LDA run on WSSe, sheet finished: calculated electronic band gap = 1.83 eV
PBEsol run on Ti₂PdZn [P4/mmm] finished: lattice parameter along the a axis = 3.189 Å, unit-cell edge length c = 5.941 Å, density ρ = 7.354 g/cm³, avg. NN distance rNN = 2.695 Å, average nearest-neighbor distance around Ti (CN = 14) = 2.878 Å
HSEsol run on GaTe (gallium monotelluride), free-standing 2D crystal finished: calculated electronic band gap = 2.17 eV
PBE0@PBE run on HgHfO₃ [R3̄c] finished: calculated electronic band gap = 3.61 eV
PBE+D3 run on In₃GaAl₂As₆ [P4̄m2] finished: hole effective mass (harmonic mean over directions) = 0.080 mₑ
PBE+D3(BJ) run on In₂Te₃ (indium sesquitelluride), free-standing 2D crystal, parallel-stacked bilayer with Te directly above non-interfacial Te finished: work function = 5.19 eV
PBEsol run on Cd2Zn2TeSe2S [R3m], 1 + 1 superlattice finished: average volume per atom = 25.8 Å³/atom
PBE+D3(BJ) run on GaSe (gallium monoselenide), free-standing 2D crystal, 180°-twisted bilayer with Se in the hollow position finished: lattice parameter along the a axis = 3.779 Å, avg. NN distance rNN = 2.469 Å, thickness between the outermost atoms = 12.75 Å, centre-to-centre interlayer spacing = 7.921 Å
PBE+D3(BJ) run on SnS₂ (stannic sulfide), free-standing 2D crystal, bilayer, 180° twist, S above subsurface S finished: electron affinity (EA) = 5.26 eV
PBE+D3(BJ) run on MnS₂ (manganese disulphide), free-standing 2D crystal, bilayer, one layer rotated by 180°, S directly above S finished: net magnetic moment μ = 0.96 μB per atom
vdW-DF2 run on YRhAs [I4₁md] finished: calculated electronic band gap = 0.00 eV
PBE+D3 run on InPN₂, free-standing 2D crystal, 180°-twisted bilayer with N in the hollow position finished: density of states within about 0.2 eV of the Fermi energy = 0.222 states/eV per atom